At the dielectric-dependent range-separated hybrid r²SCAN level, molybdenum atom replacing hafnium in a free-standing 1T-HfS$_2$ monolayer (remark: such values missed their lab check) shows an acceptor level (−/0) above E$_v$ of 1.37 eV, an acceptor level (−/0) below E$_c$ of 1.68 eV and a (0/-1) transition level referenced to vacuum of -6.12 eV.
At the HSE06 level, a copper-on-hafnium substitution in monoclinic HfO$_2$ in P2$_1$/c (minimum-energy configuration at every charge state) (remark: not checked against measurements) shows a triple acceptor level (3−/2−) above E$_v$ of 4.33 eV, a pressure dependence of the (-2/-3) level above E$_V$, d(E$_T$ − E$_V$)/dP of 36 meV/GPa and a pressure coefficient of E$_C$ − ε(-2/-3) of -35 meV/GPa.
According to rev-vdW-DF2, the H adatom on free-standing monolayer GeSe (puckered) (remark: its spin or shape changed in this method; such values missed their lab check) has a transition level (−/+) above E$_v$ of 0.60 eV, a transition level (−/+) below E$_c$ of 0.58 eV and a (+1/-1) transition level referenced to vacuum of -4.11 eV.
At the HSE06 level, a nitrogen-on-oxygen substitution in rhombohedral Pb$_2$ZrTiO$_6$ in R3m (at the 9b position, nearest neighbors 1 Zr, 1 Ti and 1 Pb, mean distance 2.19 Å) (remark: an unsure finite-size correction; the host's gap is unsure; not checked against measurements) shows a transition level (4+/5+) above E$_v$ of 1.06 eV and a transition level (4+/5+) below E$_c$ of 2.87 eV.
At the DD-RSH-CAM level, a germanium-on-aluminum substitution in monoclinic ScAl$_7$N$_8$ in Cm (ordered compound, not a random alloy, Wyckoff site 2a, 4 × N at d$_{avg}$ = 1.91 Å) (remark: a charge may not be stable; this method missed its lab check) shows a transition level (3−/−) above E$_v$ of 5.87 eV and a transition level (3−/−) below E$_c$ of 0.14 eV.
According to HSE06, the titanium-vacancy pair ($\mathrm{Ti_{Si}}$–$\mathrm{Va_{C}}$) in 4H-SiC (hk configuration, C(h) and Si(k) sites, total magnetic moment 0 μ_B for q = +2 and 1 μ_B for q = +1) has a double donor level (+/2+) above E$_v$ of 0.88 eV and a double donor level (+/2+) below E$_c$ of 2.26 eV.
At the HSE06 level, a silver-on-gallium substitution in β-Ga$_2$O$_3$ (minimum-energy configuration at every charge state) (remark: not checked against measurements) shows a donor level (0/+) above E$_v$ of 1.04 eV, a pressure dependence of the (+1/0) level above E$_V$, d(E$_T$ − E$_V$)/dP of 15 meV/GPa and a pressure coefficient of E$_C$ − ε(+1/0) of 31 meV/GPa.
According to HSE06, ZrNCl (β form, freestanding monolayer) with Cl in place of one Zr atom (remark: the same atoms are lower as another defect; such values missed their lab check) has a donor level (0/+) above E$_v$ of 0.78 eV, a donor level (0/+) below E$_c$ of 2.12 eV, a (+1/0) transition level referenced to vacuum of -6.65 eV, an acceptor level (−/0) above E$_v$ of 1.21 eV, an acceptor level (−/0) below E$_c$ of 1.68 eV and a (0/-1) transition level referenced to vacuum of -6.22 eV.
At the rev-vdW-DF2 level, adjacent Se vacancies in the same plane of free-standing monolayer 1T-ZrSe$_2$ (remark: a shallow level, mostly set by the cell's size; depends on the cell's size; an unsure charge correction; such values missed their lab check) shows a double donor level (+/2+) above E$_v$ of 0.07 eV, a double donor level (+/2+) below E$_c$ of 0.39 eV and a (+2/+1) transition level referenced to vacuum of -5.69 eV.
According to G0W0@r²SCAN + r²SCAN+rVV10 relaxation energies, the nitrogen interstitial in 2H-MoSe$_2$ (remark: not converged with the cell's size; a lower state may be missing; not checked against measurements) has a donor level (0/+) above E$_v$ of 0.17 eV.
At the HSE06 level, the tungsten interstitial in fluorite CeO$_2$ (remark: a lower state may be missing; spin-orbit coupling matters here, and is left out; less sure for a partly filled d or f shell; r2SCAN misplaces the host's 4f levels; a charge may not be stable; the host's gap may be too narrow; this method missed its lab check) shows a transition level (3+/4+) above E$_v$ of 2.24 eV, a transition level (3+/4+) below E$_c$ of 1.39 eV, a triple donor level (2+/3+) above E$_v$ of 2.25 eV and a triple donor level (2+/3+) below E$_c$ of 1.38 eV.
At the HSE06 + a hydrogenic model with r²SCAN's band mass level, a silicon-on-aluminum substitution in cubic AlAs (remark: this method missed its lab check) shows a donor level (0/+) above E$_v$ of 2.05 eV and a donor level (0/+) below E$_c$ of 0.04 eV. Experiment gives AlAs (F-43m) a defect level below the conduction band of 0.07 eV (for Si, donor, approximate) and a defect level below the conduction band of 70 meV (for Si, donor, approximate value, photoluminescence and cathodoluminescence).